DFT results

- triclinic SnPbSTe (P1), selenium replacing tellurium (next to 2 Pb and 4 Sn), on 1 of 8 sublattice sites: HSE (remark: doubtful: the cells may differ in a second way, such as a distortion that only some of them made, so their differences needn't come from the stated change) computed widest DOS gap near the Fermi level E_F 0.678 eV, computed HOMO-LUMO energy gap ΔE_HL 0.678 eV
- monoclinic InZn2Rh8Sc4Ge (C2/m): PET-OMat-S (machine-learned potential) K_0 152 GPa
- monoclinic Ga2Ge2O7 (P21/c), (010) slab, slab thickness = 9.7 Å: HSE γ_surf 1.0 J/m^2
- FeLiCs2Cl6, (110) thin film, about 14 Å thick, with bromine in place of the outermost chlorine: GGA-PBEsol (remark: doubtful: the smearing may have much effect on the result) magnetic moment per atom 0.5 Bohr magnetons per atom
- MoPt9In2 (P4/mmm): HSE N(E) within ~0.4 eV of E_F 0.444 states/eV per atom
- tetragonal BiYO2I2 (P4mm), neutral vacancy on the iodine sublattice (next to 1 Bi, 8 I, 4 O and 4 Y), periodic cell with 24 atoms: HSE06+D3(BJ) computed widest DOS gap near the Fermi level E_F 2.265 eV, computed HOMO-LUMO energy gap ΔE_HL 0.000 eV
- tetragonal CuAg2SbSe4 (I-42m): MACE-MPA-0 (machine-learned potential) K_0 46 GPa
- hexagonal Zn3Pd2PtMg3 (P-62m), neutral zinc antisite on the palladium site, periodic cell with 27 atoms: r²SCAN N(E) within ~0.4 eV of E_F 0.333 states/eV per atom
- orthorhombic Nb2TaZn3F18 (Immm): GGA-PBEsol ΔH_mix relative to ZnNbF6 (Fm-3m) and ZnTaF6 (Fm-3m) -6.523 meV/atom
- rhombohedral W3V2Ti2 (R-3m): PET-OMat-S (machine-learned potential) (remark: without LO-TO splitting) highest phonon wavenumber at q = 0 (without LO–TO splitting) 256 1/cm
- A15 IrNb3, antimony replacing iridium, with 12.5% antimony: SOGGA11 N(E) within ~0.4 eV of E_F 0.792 states/eV per atom
- HfCu4Zn4 (I4/mmm), (100) surface, 4.2 Å film: HSE computed band gap 0.0 eV
- trigonal Zn5MgTe6 (P3m1), antimony replacing tellurium (site 5 of 6), on 1 of 18 sublattice sites: GGA-PBEsol computed HOMO-LUMO energy gap ΔE_HL 0.000 eV
- PtGeS (Pca21), (100) surface, 8.8 Å film: DFT-LDA (remark: doubtful: the gap is so narrow that the bands may be crossed or inverted) computed band gap 0.1 eV
- tetragonal CoB (cobalt monoboride) (I41/amd), (110) slab, slab thickness = 5.2 Å: HSE (remark: doubtful: it includes the strain energy of another functional's geometry) γ_surf 2.6 J/m^2
- tetragonal Sn8Ni4PtPd3 (I4mm): PET-OMat-S (machine-learned potential) max. Γ phonon freq. (computed cell) 206.2 1/cm
- tetragonal scheelite bismuth vanadate, (101) slab, slab thickness = 9.3 Å: HLE16 CBM depth below vacuum 5.1 eV
- triclinic In4Ag4Se3S5 (P1): GGA-PBEsol ΔH_mix relative to AgInS2 (Pna21) and AgInSe2 (Pna21) 3.024 meV/atom
- monoclinic Sn2Pb6Te5S3 (Cm): BEEF-vdW (remark: doubtful: it includes the strain energy of another functional's geometry) ΔH_mix relative to Pb3SnS4 (R-3m) and Pb3SnTe4 (R-3m) 34.88 meV/atom
- monoclinic W2Ca2N5 (C2/m), (001) slab, slab thickness = 5.7 Å: HSE N(E) within ~0.2 eV of E_F 0.226 states/eV per atom
- Ir2Ni (Pnma), (001) surface, 7.9 Å film: HISS (remark: doubtful: it includes the strain energy of another functional's geometry) γ_surf 2.7 J/m^2
- monoclinic Al7Ag5 (P2/m), neutral silver antisite on the aluminum site (next to 2 Ag and 10 Al), periodic cell with 24 atoms: r²SCAN N(E) within ~0.4 eV of E_F 0.311 states/eV per atom
- monoclinic ZnPdNiLa2 (Cm): optB88-vdW N(E) within ~0.4 eV of E_F 0.836 states/eV per atom
- rhombohedral MoNb4Ta2C7 (R-3m), tin replacing tantalum, with 25% tin: BEEF-vdW N(E) within ~0.4 eV of E_F 0.362 states/eV per atom